Simulation summary

rhombohedral BTO, [0001] axis strained uniaxially by +1.6% by revPBE => theoretical energy band gap 2.5 eV; vs measured: unstrained BaTiO3 (perovskite): band gap 3.4 eV (thermal gap (electron-hole ionisation enthalpy), extrapolated to 0 K)